Relaxed structures from a DFT study of these cases:
- C on Ga's site with added H near the interface of Al2O3 on GaN(0001)
- C on Ga's site near the interface of Al2O3 on GaN(0001)

They can include metastable forms and reference structures, such as a clean host or a free molecule. Learned potentials proposed many of the starting structures, and made any amorphous part.

A periodic cell (Al52CGa74H4N75O79, charge +4, net moment 1 μB), relaxed in HSE06:
285
Lattice="11.4785 0 0 -0.4415 11.47 0 -0.3313 -0.3754 23.6772" pbc="T T T"
N 7.875 5.488 0.045
N 0.817 10.084 0.046
N 8.759 2.448 0.107
N 2.542 4.004 0.082
N 10.97 4.783 0.139
N 6.559 0.166 0.249
N 0.354 1.691 0.196
N 4.768 6.259 0.176
N 6.982 8.548 0.165
N 3.932 9.358 0.218
N 1.704 7.058 0.262
N 10.059 7.828 0.282
N 9.178 10.895 0.261
Ga 5.185 1.48 0.673
Ga 2.176 2.195 0.689
Ga 7.372 3.731 0.666
Ga 4.328 4.468 0.747
Ga 2.568 10.625 0.735
Ga 8.32 0.726 0.844
Ga 10.487 3.008 0.767
Ga 1.241 5.242 0.8
Ga 9.587 6.004 0.796
Ga 6.573 6.747 0.775
Ga 3.5 7.566 0.821
Ga 0.354 8.349 0.817
Ga 5.695 9.825 0.84
Ga 10.982 11.34 0.777
Ga 8.705 9.089 0.865
N 5.201 1.454 2.675
N 2.125 2.22 2.671
N 10.505 2.984 2.726
N 7.403 3.735 2.679
N 4.318 4.504 2.719
N 1.232 5.271 2.748
N 6.537 6.801 2.746
N 2.554 10.639 2.718
N 10.959 11.392 2.74
N 8.298 0.699 2.785
N 9.612 6.022 2.755
N 3.445 7.574 2.768
N 0.354 8.33 2.765
N 8.729 9.106 2.806
N 5.658 9.867 2.788
Ga 3.445 0.964 3.313
Ga 0.366 1.724 3.323
Ga 5.648 3.231 3.327
Ga 2.56 3.996 3.346
Ga 0.799 10.115 3.331
Ga 6.52 0.199 3.371
Ga 8.731 2.493 3.363
Ga 10.944 4.762 3.373
Ga 7.841 5.506 3.352
Ga 4.771 6.287 3.355
Ga 1.681 7.047 3.369
Ga 10.05 7.808 3.361
Ga 6.965 8.581 3.407
Ga 3.88 9.366 3.354
Ga 9.183 10.893 3.376
N 6.524 0.203 5.345
N 3.422 0.976 5.306
N 0.361 1.73 5.313
N 8.738 2.48 5.338
N 5.634 3.247 5.303
N 2.541 4.02 5.319
N 10.935 4.766 5.345
N 7.834 5.534 5.319
N 4.749 6.33 5.327
N 1.656 7.059 5.337
N 10.043 7.819 5.335
N 0.777 10.114 5.311
N 6.962 8.623 5.374
N 3.846 9.388 5.351
N 9.202 10.897 5.369
Ga -0.066 -0.046 5.838
Ga 2.524 10.676 5.827
Ga 5.191 1.475 5.942
Ga 7.399 3.753 5.938
Ga 4.315 4.535 5.914
Ga 9.593 6.031 5.945
Ga 6.524 6.822 5.946
Ga 3.412 7.59 5.946
Ga 0.326 8.325 5.88
Ga 8.299 0.697 5.968
Ga 2.112 2.255 5.958
Ga 10.499 2.985 5.96
Ga 1.214 5.279 5.967
Ga 8.745 9.106 5.973
Ga 5.619 9.897 5.965
N 8.357 0.644 7.946
N 5.148 1.46 7.909
N 2.108 2.302 7.937
N 10.516 2.946 7.94
N 7.396 3.742 7.899
N 4.308 4.573 7.87
N 9.574 6.017 7.913
N 6.525 6.864 7.906
N 3.356 7.636 7.922
N 0.285 8.255 7.901
N 5.522 9.922 7.935
N 2.204 10.778 7.946
N 0.239 -0.094 7.961
N 1.184 5.29 7.959
N 8.777 9.119 7.951
C 0.871 10.552 8.155
Ga 8.725 2.466 8.534
Ga 5.611 3.272 8.494
Ga 2.574 4.065 8.54
Ga 7.802 5.535 8.544
Ga 4.75 6.36 8.483
Ga 6.937 8.672 8.515
Ga 6.511 0.223 8.554
Ga 3.392 1.061 8.611
Ga 0.401 1.784 8.645
Ga 10.878 4.761 8.571
Ga 1.674 7.018 8.624
Ga 9.958 7.741 8.637
Ga 3.738 9.406 8.577
Ga 9.276 10.86 8.623
N 0.562 9.334 8.682
N 5.584 3.298 10.421
N 4.739 6.391 10.41
N 6.464 0.287 10.501
N 8.706 2.496 10.469
N 2.569 4.066 10.501
N 10.842 4.795 10.545
N 7.784 5.572 10.51
N 6.978 8.74 10.452
N 3.75 9.467 10.522
N 3.335 0.97 10.567
N 0.327 1.712 10.628
N 1.639 7.127 10.597
N 10.054 7.799 10.579
N 9.276 10.935 10.578
Ga 7.347 3.759 11.042
Ga 1.178 5.284 11.021
Ga 6.487 6.918 11.028
Ga 8.251 0.724 11.146
Ga 10.424 3.001 11.136
Ga 4.352 4.617 11.072
Ga 3.453 7.641 11.118
Ga 8.767 9.158 11.138
Ga 5.603 9.972 11.067
Ga 5.132 1.567 11.163
Ga 2.097 2.323 11.213
Ga 9.494 6.039 11.292
Ga 0.277 8.268 11.378
O 0.714 10.144 11.425
Ga 2.535 10.714 11.355
Ga -0.169 0.045 11.52
H 8.339 0.613 12.682
O 1.011 5.113 12.834
O 6.566 7.415 12.786
O 4.809 1.887 12.944
O 7.252 3.385 12.854
O 4.695 4.762 12.928
O 3.87 7.553 12.905
O 5.365 10.019 12.9
O 1.775 2.572 13.025
O 9.136 8.959 12.974
O 10.32 3.015 13.061
O 9.002 6.147 13.154
O 0.195 7.886 13.296
O 2.606 10.947 13.271
O -0.055 0.117 13.545
Al 8.102 7.66 13.627
Al 5.546 3.291 13.75
Al 0.391 3.693 13.779
Al 5.319 8.358 13.834
Al 8.633 2.899 13.873
Al 4.01 6.09 13.912
Al 0.813 6.383 14.029
Al 4.26 10.865 14.001
Al 10.477 8.95 14.344
Al 1.14 11.154 14.306
Al 2.71 2.507 14.527
O 8.577 1.285 14.703
O -0.365 5.223 14.816
O 2.431 6.186 14.758
O 6.998 8.54 14.843
Al 10.14 0.423 14.919
O 4.086 3.53 15.028
Al 9.278 5.706 14.957
O 5.104 6.84 15.034
O 4.343 9.425 15.027
O 5.234 0.602 15.16
O 6.634 2.926 15.198
O 8.955 3.973 15.173
O 9.652 7.559 15.194
O 0.596 9.732 15.232
O 9.411 10.196 15.233
O 1.273 3.29 15.328
O 2.172 0.977 15.392
Al 6.944 1.141 15.569
O 7.52 5.87 15.697
Al 7.939 9.573 15.958
Al 6.506 7.258 16.148
O 10.803 1.344 16.29
Al 7.47 4.125 16.32
O 7.03 10.972 16.387
Al 2.426 6.483 16.515
Al 0.982 2 16.639
Al -0.162 5 16.617
Al 4.091 9.138 16.718
Al 4.677 0.876 16.838
Al 4.354 3.945 16.754
O 0.743 6.438 16.825
O 2.56 8.238 16.762
Al 0.975 9.134 16.912
O 9.718 5.746 17.027
O 7.958 8.227 17.104
Al 9.61 7.541 17.175
O 6.298 1.449 17.289
O 3.824 2.343 17.351
O 5.949 4.441 17.39
O 3.249 5.205 17.399
O 5.319 7.99 17.353
O 10.785 8.877 17.415
O -0.007 3.454 17.471
O 4.032 10.733 17.533
Al 9.876 2.304 17.692
O 8.615 3.586 17.693
Al 7.298 0.245 18
O 1.587 1.415 18.235
O 8.843 0.931 18.269
O 1.597 9.844 18.464
Al 9.089 5.061 18.674
O 9.778 7.299 19.032
Al 3.309 2.315 19.096
Al 5.097 7.644 19.085
Al 10.315 9.248 19.145
Al 5.906 4.603 19.231
O 6.013 10.79 19.243
Al 1.585 -0.059 19.255
O 2.135 3.696 19.346
O -0.571 10.97 19.304
O 10.602 2.128 19.369
Al 0.322 3.422 19.414
O 10.75 4.929 19.413
Al 2.941 5.32 19.391
O 4.668 5.979 19.415
O 1.699 6.645 19.42
O 3.785 8.802 19.414
O 8.726 10.078 19.37
Al 4.187 10.626 19.447
Al 9.923 0.458 19.608
O 3.48 0.566 19.628
O 4.819 3.252 19.697
O 7.587 5.098 19.664
Al 1.983 8.439 19.673
Al -0.172 6.651 19.815
O 6.522 8.063 19.946
Al 7.168 9.637 19.885
O 0.183 8.499 20.115
O 1.634 -0.31 21.145
O 9.305 0.624 21.323
O 6.761 2.097 21.326
O 0.535 3.58 21.314
O 3.059 5.128 21.308
O 4.044 10.596 21.359
O 3.391 2.273 21.514
O 5.835 4.771 21.51
O 10.801 6.289 21.546
O 2.093 8.633 21.49
Al 5.266 2.936 21.567
O 8.997 3.84 21.582
O 7.273 9.724 21.646
Al 3.205 0.434 21.69
Al 7.633 5.105 21.656
O 8.039 6.888 21.718
O 10.057 9.248 21.738
O 4.856 7.623 21.751
Al 0.512 9.564 21.767
Al 8.368 2.122 21.895
Al 2.24 3.638 21.872
Al 10.629 4.506 21.941
Al 6.656 8.042 21.904
Al 4.498 5.881 21.99
Al 3.705 8.982 22.046
Al 9.647 7.509 22.126
Al 8.793 10.475 22.109
H 6.26 -0.251 22.907
H 0.003 1.304 22.853
H 1.378 6.709 22.92
N 5.273 2.86 23.645
N 3.119 0.511 23.659

A periodic cell (Al52CGa74H4N75O79, charge +3), relaxed in HSE06:
285
Lattice="11.4785 0 0 -0.4415 11.47 0 -0.3313 -0.3754 23.6772" pbc="T T T"
N 7.876 5.487 0.043
N 0.817 10.082 0.043
N 8.761 2.446 0.11
N 2.542 4.002 0.083
N 10.972 4.78 0.141
N 6.562 0.165 0.249
N 0.355 1.686 0.199
N 4.767 6.259 0.177
N 6.981 8.547 0.163
N 3.931 9.358 0.218
N 1.703 7.058 0.263
N 10.06 7.826 0.283
N 9.18 10.894 0.263
Ga 5.186 1.478 0.679
Ga 2.176 2.193 0.7
Ga 7.374 3.73 0.673
Ga 2.566 10.624 0.745
Ga 10.49 3.004 0.778
Ga 4.328 4.467 0.753
Ga 1.241 5.242 0.81
Ga 9.589 6.002 0.802
Ga 6.573 6.746 0.78
Ga 3.498 7.567 0.83
Ga 0.354 8.35 0.828
Ga 5.694 9.825 0.847
Ga 10.985 11.335 0.791
Ga 8.323 0.723 0.854
Ga 8.705 9.088 0.873
N 5.205 1.455 2.672
N 2.125 2.218 2.672
N 10.51 2.979 2.732
N 7.406 3.734 2.678
N 4.319 4.503 2.717
N 6.538 6.8 2.744
N 2.553 10.639 2.716
N 10.966 11.384 2.745
N 8.303 0.696 2.789
N 1.233 5.27 2.751
N 9.614 6.019 2.755
N 3.443 7.575 2.77
N 0.354 8.331 2.768
N 8.727 9.106 2.805
N 5.657 9.868 2.787
Ga 3.448 0.961 3.324
Ga 0.369 1.713 3.344
Ga 5.65 3.231 3.332
Ga 6.522 0.198 3.379
Ga 8.734 2.491 3.372
Ga 2.56 3.993 3.355
Ga 10.945 4.759 3.385
Ga 7.843 5.507 3.36
Ga 4.77 6.288 3.361
Ga 1.678 7.05 3.384
Ga 10.05 7.808 3.37
Ga 6.964 8.582 3.414
Ga 3.876 9.37 3.371
Ga 0.807 10.11 3.37
Ga 9.192 10.891 3.395
N 6.528 0.204 5.347
N 3.434 0.987 5.294
N 0.366 1.714 5.321
N 8.742 2.479 5.341
N 5.641 3.253 5.301
N 2.543 4.02 5.32
N 7.834 5.535 5.322
N 4.749 6.329 5.322
N 1.651 7.058 5.341
N 10.027 7.815 5.329
N 3.846 9.392 5.347
N 0.796 10.094 5.334
N 10.934 4.762 5.352
N 6.955 8.623 5.372
N 9.211 10.894 5.372
Ga -0.047 -0.072 5.907
Ga 5.196 1.482 5.947
Ga 7.404 3.755 5.944
Ga 4.316 4.536 5.92
Ga 3.41 7.594 5.95
Ga 0.304 8.308 5.922
Ga 2.538 10.694 5.897
Ga 8.307 0.691 5.972
Ga 2.118 2.251 5.967
Ga 10.51 2.973 5.968
Ga 1.216 5.28 5.978
Ga 9.593 6.033 5.96
Ga 6.521 6.823 5.951
Ga 8.736 9.107 5.981
Ga 5.611 9.897 5.976
N 8.367 0.645 7.948
N 5.182 1.495 7.91
N 2.104 2.321 7.941
N 10.528 2.928 7.947
N 7.411 3.754 7.904
N 4.311 4.572 7.874
N 9.578 6.031 7.925
N 6.522 6.864 7.91
N 3.37 7.619 7.91
N 0.191 8.223 7.919
N 5.5 9.927 7.939
N 2.334 10.932 7.919
N -0.189 11.296 7.936
N 1.185 5.287 7.962
N 8.724 9.129 7.953
C 0.981 10.496 8.14
N 1.051 9.239 8.386
Ga 6.511 0.222 8.545
Ga 8.732 2.465 8.53
Ga 5.628 3.29 8.497
Ga 2.567 4.076 8.539
Ga 7.812 5.549 8.544
Ga 4.741 6.367 8.476
Ga 6.904 8.684 8.513
Ga 3.644 9.441 8.541
Ga 3.424 1.112 8.623
Ga 0.411 1.716 8.624
Ga 10.884 4.76 8.563
Ga 1.641 7.06 8.586
Ga 9.949 7.787 8.637
Ga 9.3 10.85 8.605
N 5.586 3.305 10.43
N 4.73 6.393 10.41
N 6.462 0.29 10.497
N 8.703 2.499 10.47
N 2.565 4.072 10.505
N 10.837 4.796 10.545
N 7.778 5.577 10.514
N 6.961 8.743 10.457
N 3.734 9.472 10.509
N 3.34 0.993 10.587
N 0.328 1.703 10.626
N 1.625 7.131 10.589
N 10.036 7.811 10.595
N 9.269 10.932 10.572
Ga 7.348 3.764 11.043
Ga 1.175 5.293 11.005
Ga 6.475 6.923 11.02
Ga 5.577 9.974 11.045
Ga 8.249 0.722 11.134
Ga 10.427 2.997 11.12
Ga 4.347 4.623 11.067
Ga 3.437 7.65 11.095
Ga 8.747 9.164 11.138
Ga 5.137 1.569 11.165
Ga 2.092 2.33 11.208
Ga 9.489 6.044 11.28
Ga 2.522 10.72 11.324
Ga 0.267 8.252 11.382
O 0.7 10.131 11.37
Ga 11.306 0.036 11.497
H 8.344 0.627 12.674
O 1.003 5.119 12.826
O 6.547 7.411 12.786
O 7.253 3.396 12.862
O 4.684 4.757 12.934
O 3.856 7.554 12.895
O 5.352 10.023 12.89
O 4.834 1.867 12.958
O 1.772 2.581 13.028
O 9.119 8.967 12.985
O 10.322 3.015 13.059
O 8.994 6.156 13.158
O 0.188 7.893 13.304
O 2.587 10.95 13.259
O -0.059 0.104 13.543
Al 8.083 7.663 13.614
Al 5.547 3.29 13.749
Al 0.39 3.697 13.769
Al 5.3 8.367 13.819
Al 8.641 2.9 13.865
Al 4.001 6.096 13.901
Al 0.807 6.386 14.02
Al 4.249 10.88 13.983
Al 10.466 8.952 14.343
Al 1.134 11.155 14.303
Al 2.699 2.512 14.53
O 8.573 1.29 14.707
O -0.37 5.23 14.814
O 2.422 6.187 14.757
O 6.989 8.541 14.842
Al 10.136 0.422 14.912
Al 9.271 5.712 14.949
O 4.079 3.522 15.034
O 5.088 6.846 15.032
O 4.327 9.435 15.016
O 5.228 0.596 15.168
O 6.622 2.928 15.207
O 8.949 3.977 15.169
O 9.657 7.56 15.208
O 0.594 9.737 15.239
O 9.407 10.198 15.242
O 1.261 3.296 15.331
O 2.162 0.981 15.393
Al 6.937 1.143 15.568
O 7.512 5.871 15.699
Al 7.933 9.571 15.956
Al 6.495 7.259 16.138
O 10.797 1.342 16.288
Al 7.467 4.126 16.317
O 7.026 10.971 16.386
Al 2.422 6.478 16.514
Al 0.975 1.998 16.637
Al -0.168 4.994 16.612
Al 4.084 9.138 16.705
Al 4.674 0.873 16.841
Al 4.354 3.94 16.756
O 0.743 6.422 16.844
O 2.554 8.235 16.761
Al 0.972 9.138 16.913
O 9.713 5.744 17.032
O 7.953 8.227 17.104
Al 9.607 7.541 17.173
O 6.294 1.445 17.293
O 5.313 7.993 17.349
O 3.824 2.341 17.361
O 5.948 4.438 17.395
O 3.252 5.204 17.398
O 10.785 8.875 17.421
O -0.016 3.45 17.472
O 4.028 10.728 17.533
Al 9.872 2.3 17.69
O 8.612 3.581 17.691
Al 7.296 0.24 17.998
O 1.577 1.412 18.235
O 8.84 0.928 18.27
O 1.596 9.844 18.465
Al 9.087 5.055 18.673
O 9.776 7.301 19.034
Al 3.313 2.316 19.106
Al 5.095 7.645 19.081
Al 10.313 9.244 19.149
Al 5.906 4.604 19.235
O 6.01 10.787 19.242
Al 1.582 -0.06 19.256
O 2.134 3.695 19.341
O -0.574 10.967 19.308
O 10.598 2.126 19.37
Al 0.32 3.419 19.412
O 10.747 4.927 19.412
Al 2.941 5.319 19.39
O 4.668 5.98 19.412
O 1.7 6.643 19.426
O 3.782 8.799 19.413
O 8.722 10.076 19.364
Al 4.183 10.623 19.446
Al 9.919 0.455 19.61
O 3.478 0.563 19.624
O 4.821 3.253 19.702
O 7.588 5.095 19.664
Al 1.981 8.437 19.675
Al -0.174 6.648 19.815
O 6.519 8.061 19.942
Al 7.167 9.635 19.884
O 0.183 8.496 20.116
O 1.633 -0.311 21.144
O 9.302 0.621 21.323
O 6.764 2.1 21.325
O 0.535 3.581 21.312
O 3.062 5.123 21.307
O 4.041 10.595 21.357
O 3.386 2.27 21.506
O 5.836 4.774 21.508
O 10.799 6.286 21.545
O 2.093 8.634 21.49
Al 5.269 2.936 21.575
O 8.999 3.838 21.582
O 7.274 9.723 21.644
Al 3.203 0.432 21.698
Al 7.635 5.104 21.665
O 8.039 6.888 21.716
O 4.855 7.623 21.748
O 10.054 9.246 21.733
Al 0.512 9.563 21.773
Al 8.369 2.121 21.901
Al 2.239 3.637 21.879
Al 10.63 4.503 21.947
Al 6.655 8.041 21.908
Al 4.497 5.881 21.995
Al 9.647 7.507 22.129
Al 3.704 8.982 22.05
Al 8.793 10.473 22.114
H 6.265 -0.252 22.907
H 0.003 1.298 22.857
H 1.376 6.709 22.922
N 5.273 2.86 23.641
N 3.119 0.51 23.658

A periodic cell (Al52CGa74H4N75O79, charge +2, net moment 1 μB), relaxed in HSE06:
285
Lattice="11.4785 0 0 -0.4415 11.47 0 -0.3313 -0.3754 23.6772" pbc="T T T"
N 0.791 10.09 0.041
N 8.738 2.46 0.125
N 2.525 4.008 0.076
N 10.951 4.789 0.128
N 7.858 5.499 0.055
N 6.535 0.175 0.242
N 0.335 1.696 0.193
N 4.746 6.268 0.179
N 6.958 8.556 0.161
N 3.903 9.365 0.185
N 1.684 7.062 0.255
N 10.037 7.832 0.297
N 9.147 10.891 0.284
Ga 5.158 1.488 0.667
Ga 2.159 2.201 0.687
Ga 7.351 3.741 0.672
Ga 4.308 4.471 0.746
Ga 2.549 10.633 0.716
Ga 8.296 0.735 0.847
Ga 10.472 3.015 0.765
Ga 1.222 5.242 0.791
Ga 9.572 6.003 0.797
Ga 6.553 6.751 0.769
Ga 3.48 7.576 0.81
Ga 0.337 8.351 0.809
Ga 5.665 9.83 0.819
Ga 10.958 11.346 0.77
Ga 8.679 9.086 0.876
N 5.185 1.446 2.674
N 2.112 2.209 2.677
N 10.502 2.978 2.728
N 7.395 3.732 2.687
N 4.305 4.493 2.721
N 1.226 5.268 2.747
N 6.53 6.79 2.74
N 2.55 10.632 2.695
N 10.944 11.387 2.725
N 8.286 0.695 2.784
N 9.612 6.017 2.762
N 3.435 7.567 2.761
N 0.349 8.325 2.756
N 8.72 9.093 2.814
N 5.645 9.859 2.768
Ga 3.433 0.946 3.319
Ga 0.354 1.707 3.333
Ga 5.64 3.22 3.328
Ga 4.763 6.274 3.347
Ga 3.869 9.36 3.348
Ga 0.795 10.117 3.303
Ga 6.506 0.189 3.362
Ga 8.725 2.489 3.363
Ga 2.548 3.986 3.352
Ga 10.941 4.753 3.382
Ga 7.839 5.501 3.356
Ga 1.672 7.045 3.371
Ga 10.053 7.803 3.366
Ga 6.949 8.569 3.395
Ga 9.173 10.887 3.371
N 0.784 10.112 5.249
N 6.522 0.181 5.325
N 3.415 0.934 5.314
N 0.353 1.686 5.323
N 8.745 2.467 5.33
N 5.64 3.22 5.304
N 2.533 3.997 5.325
N 10.945 4.745 5.35
N 7.855 5.521 5.321
N 4.755 6.294 5.311
N 3.851 9.364 5.331
N 1.655 7.061 5.352
N 10.07 7.816 5.351
N 6.955 8.593 5.351
N 9.195 10.877 5.35
Ga 5.187 1.443 5.944
Ga 7.409 3.737 5.945
Ga 4.315 4.502 5.918
Ga 6.529 6.793 5.942
Ga 3.436 7.563 5.939
Ga 0.349 8.36 5.876
Ga 2.515 10.627 5.861
Ga -0.511 11.37 5.869
Ga 8.295 0.683 5.953
Ga 2.106 2.219 5.961
Ga 10.509 2.958 5.973
Ga 1.218 5.274 5.986
Ga 9.617 6.023 5.962
Ga 8.73 9.087 5.953
Ga 5.624 9.875 5.953
N 8.353 0.63 7.912
N 5.129 1.397 7.899
N 2.098 2.228 7.926
N 10.559 2.892 7.942
N 7.428 3.727 7.899
N 4.312 4.511 7.864
N 9.659 6.067 7.919
N 6.543 6.811 7.889
N 3.424 7.573 7.891
N 8.74 9.082 7.906
N 5.547 9.886 7.906
N 1.204 5.35 7.964
N 0.449 8.749 7.974
C 0.785 10.117 8.039
N 2.132 10.515 7.95
N -0.225 11.094 7.962
Ga 8.753 2.435 8.538
Ga 5.626 3.22 8.492
Ga 2.568 4.026 8.546
Ga 4.777 6.292 8.49
Ga 6.935 8.614 8.511
Ga 3.776 9.34 8.549
Ga 6.518 0.186 8.551
Ga 3.351 0.936 8.6
Ga 0.416 1.63 8.643
Ga 10.919 4.743 8.584
Ga 7.86 5.536 8.553
Ga 1.695 7.149 8.598
Ga 10.06 7.86 8.602
Ga 9.242 10.809 8.573
N 5.63 3.254 10.408
N 4.781 6.326 10.408
N 6.994 8.673 10.434
N 6.495 0.247 10.487
N 3.387 0.909 10.531
N 8.745 2.45 10.465
N 2.598 3.98 10.499
N 10.879 4.74 10.546
N 7.819 5.532 10.507
N 10.088 7.756 10.53
N 3.832 9.39 10.468
N 9.242 10.88 10.495
N 0.35 1.624 10.611
N 1.687 7.047 10.554
Ga 7.391 3.715 11.04
Ga 1.223 5.218 11.012
N 0.804 9.992 10.968
Ga 5.157 1.524 11.15
Ga 10.47 2.932 11.143
Ga 4.384 4.556 11.072
Ga 6.519 6.869 11.071
Ga 3.494 7.59 11.097
Ga 8.778 9.108 11.103
Ga 5.637 9.922 11.05
Ga 8.285 0.672 11.153
Ga 2.131 2.221 11.223
Ga -0.107 -0.157 11.33
Ga 9.532 6.01 11.276
Ga 2.584 10.624 11.294
Ga 0.322 8.174 11.355
H 8.377 0.574 12.687
O 1.089 5.037 12.836
O 6.619 7.397 12.821
O 4.805 1.936 12.905
O 7.315 3.355 12.852
O 4.775 4.771 12.908
O 3.905 7.509 12.88
O 9.112 8.962 12.914
O 5.345 9.985 12.859
O 1.832 2.46 13.044
O 10.387 2.998 13.064
O 9.056 6.137 13.127
O -0.212 10.716 13.104
O 0.227 7.819 13.22
O 2.602 10.857 13.151
Al 5.598 3.292 13.741
Al 8.171 7.677 13.674
Al 0.49 3.597 13.798
Al 5.331 8.374 13.812
Al 8.709 2.903 13.888
Al 4.055 6.068 13.912
Al 0.852 6.353 13.991
Al 4.215 10.874 13.954
Al 10.587 9.192 14.121
Al 1.16 11.153 14.371
Al 2.817 2.409 14.552
O 8.646 1.323 14.731
O -0.287 5.202 14.831
O 2.464 6.179 14.753
O 6.99 8.624 14.842
Al 9.345 5.734 14.926
O 5.519 0.495 15.009
O 4.122 3.577 14.995
O 5.114 6.863 15.043
O 4.305 9.416 14.982
O 9.643 7.631 15.101
O 0.406 0.784 15.188
O 6.662 2.98 15.208
O 8.967 4.022 15.173
O 0.707 9.62 15.245
O 9.449 10.258 15.213
O 3.013 0.767 15.26
Al 10.134 0.518 15.384
O 1.342 3.147 15.352
Al 7.021 1.178 15.589
O 7.543 5.952 15.66
Al 7.971 9.646 15.939
Al 6.517 7.329 16.128
Al 7.458 4.228 16.284
Al 4.492 0.853 16.511
Al 2.45 6.505 16.497
O 7.257 11.1 16.544
Al -0.136 5.091 16.64
Al 0.621 1.995 16.652
Al 4.337 3.96 16.729
Al 4.091 9.167 16.672
O 10.315 1.499 16.828
O 0.75 6.568 16.796
O 2.613 8.224 16.833
Al 0.972 9.044 16.893
O 9.746 5.826 16.956
Al 9.609 7.607 17.039
O 7.967 8.282 17.08
O 6.15 1.442 17.199
O 3.813 2.374 17.298
O 5.916 4.523 17.359
O 3.215 5.212 17.412
O 5.335 8.048 17.352
O 10.755 8.899 17.44
O 0.049 3.595 17.52
O 3.982 10.76 17.463
O 8.5 3.832 17.769
Al 9.523 2.456 18.041
Al 7.136 0.358 18.07
O 1.498 1.404 18.132
O 1.541 9.838 18.47
Al 9.058 5.357 18.705
O 8.485 1.172 18.757
Al 3.302 2.327 18.989
O 9.686 7.205 18.998
Al 5.068 7.679 19.069
Al 10.275 9.325 19.116
Al 1.53 -0.025 19.199
Al 5.887 4.64 19.188
O 5.903 10.79 19.248
O -0.635 11.035 19.309
Al 0.308 3.47 19.386
O 2.14 3.679 19.384
Al 2.92 5.328 19.379
O 4.641 6.011 19.417
O 1.65 6.646 19.434
O 3.739 8.812 19.429
O 8.684 10.121 19.385
Al 4.088 10.651 19.363
O 10.544 2.211 19.495
O 10.698 4.959 19.466
O 3.388 0.601 19.602
Al 9.856 0.509 19.69
O 4.814 3.276 19.678
O 7.527 5.199 19.71
Al 1.931 8.447 19.653
Al -0.215 6.669 19.828
O 6.488 8.1 19.949
Al 7.108 9.69 19.876
O 0.096 8.505 20.088
O 1.578 -0.287 21.136
O 0.526 3.62 21.318
O 3.035 5.154 21.309
O 3.971 10.621 21.326
O 9.316 0.636 21.422
O 6.726 2.092 21.367
O 2.028 8.642 21.472
O 3.406 2.288 21.552
Al 5.237 2.948 21.553
O 8.953 3.859 21.597
O 5.798 4.775 21.55
Al 7.593 5.129 21.648
O 10.772 6.321 21.568
O 7.231 9.758 21.647
Al 3.16 0.458 21.663
O 8.009 6.918 21.737
Al 2.232 3.648 21.847
O 4.824 7.641 21.753
O 10.023 9.263 21.761
Al 0.469 9.591 21.759
Al 8.34 2.137 21.91
Al 10.599 4.52 21.911
Al 6.623 8.068 21.89
Al 4.473 5.897 21.989
Al 3.656 9.001 21.999
Al 9.616 7.527 22.144
Al 8.756 10.477 22.136
H 6.241 -0.231 22.9
H -0.019 1.312 22.851
H 1.356 6.709 22.913
N 3.091 0.519 23.651
N 5.257 2.868 23.668
